TASK run on PtV7 (I4/mmm), (100) face, film thickness 10.5 Å finished: density of states N(E) averaged over approximately EF ± 0.2 eV = 0.854 states/eV per atom